First-principles data

tantalum molybdenum nitride TaMo2N3 (R32); TM; volume 10.3 Å³ per atom
SrCu2CdSb2 (P-3m1); HSE06 hybrid DFT; density of states within about 0.2 eV of the Fermi level 0.072 states/eV per atom; elastic constant C11 121.7 GPa; elastic constant C12 50.90 GPa; elastic constant C13 28.47 GPa; elastic constant C33 75.69 GPa; elastic constant C44 -3.72 GPa
cobalt gallium sulfide Co2Ga2S5 (P6_3/mmc), with the lattice vectors of Fe2Ga2S5; r²SCAN+rVV10; density of states within about 0.4 eV of the Fermi level 0.237 states/eV per atom; spin polarisation near the Fermi level 76.95 %; largest spin moment on one atom 1.075 μB
C20H14F4O4 (P-1), pressurized to 1 GPa; DFT-LDA; calculated band gap 2.30 eV
calcium bismuth oxide Ca5Bi2O2 (P4/mmm), (001) plane strained biaxially by +1.2%; SOGGA11; calculated band gap 1.23 eV
ordered Ge0.5Si0.5O2 (C222_1), +1.5% biaxial strain in (010), no Poisson relaxation; DFT (PBEsol); mean distance to the nearest neighbour 1.649 Å; shortest distance from O to its first shell of neighbours 1.630 Å; longest distance from O to its first shell of neighbours 1.743 Å
ordered Sn1.5Si2.5Pb3 (R3m); DFT (PBEsol); volume 31.3 Å³ per atom
Cs2KInF6 (Fm-3m), on the lattice of Cs2KNiF6; HSE06+BSE; binding energy of the lowest direct exciton 2.003 eV; energy of the lowest bright exciton 6.862 eV; refractive index at 589 nm with excitons 1.600
lithium niobium nitride Li7Nb12N24 (P-1); r2SCAN meta-GGA; elastic Debye temperature 434.4 K
CuAl2PSe2 (I-4m2); MS-B86bl (remark: doubtful); mean electron mass 0.53 electron masses
Mo-Ru compound MoRu8 (I4/mmm); DFT (PBEsol); bulk modulus 333 GPa
strontium tin oxide Sr4Sn3O10 (I4/mmm), (100) plane strained biaxially by +0.8%; DFT (PBEsol); volume 14.1 Å³ per atom
Hg2Cd3SSe4 (R3m); r2SCAN meta-GGA; volume 28.5 Å³ per atom
Fe-Co-Pt-Ni compound Fe2CoPt2Ni3 (Pmmm), pressurized to 8 GPa; r2SCAN meta-GGA; volume 11.9 Å³ per atom
Fe2Pt (P-3m1), at 20 GPa; BEEF-vdW; volume 12.5 Å³ per atom
Mn-Ag compound MnAg3 (I4/mmm); DFT (PBEsol) (remark: not the ground state); energy of formation 0.21 eV per atom
Ir-Co-Al compound IrCoAl2 (P4/mmm), (001) plane strained biaxially by +1%; PBEsol+DMFT; largest lasting moment of a d shell in the paramagnet 0.235 μB; largest instantaneous moment of a d shell 1.346 μB; mass enhancement of the quasiparticles 1.478
Pb2HfNbO6 (P4/mmm); SevenNet-0 (machine-learned potential); volume 14.2 Å³ per atom
LiBGeS4 (I-4); vdW-DF-cx; mean electron mass 0.98 electron masses
MnCu5As (P4/mmm), at 5 GPa; r2SCAN meta-GGA; volume 13.2 Å³ per atom
H8Ni3P2O12 (P2_1/c); TPSSh; net moment 0.24 μB per atom
molybdenum diphosphide (C2/m); HSE06 hybrid DFT; energy of formation -0.58 eV per atom
CuAl2-type dichromium boride, pressurized to 1.5 GPa; r2SCAN meta-GGA; change in volume -0.471 %
K3Tl2AuO2Te (P-4m2); DFT (PBEsol) (remark: doubtful); hole mass (harmonic mean over directions) 0.774 m_e